Simulation summary

Task: estimate the PBEsol result for the band of the C-C stretch of CH3 bonded to C (mixed with the antisymmetric N-C stretch of CH2 bonded to C and N; rock of CH3 bonded to C; one mode per cell) at the reacting site after the step O-SiMe3* + SiH2(NEt2)2 → O-SiH2(NEt2)* + SiMe3(NEt2) (earlier: SiMe3(NMe2) binds at O-H and loses NMe2 as HNMe2) on low-cristobalite SiO2(101) (single-silanol coverage: 4.9 nm⁻²) (1.6 nm² per periodic cell) (remark: not checked against measurements; the product may have lower forms; rough, from few k-points).
Answer: IR band intensity per simulation cell (sum over both field directions parallel to the surface) 19 km/mol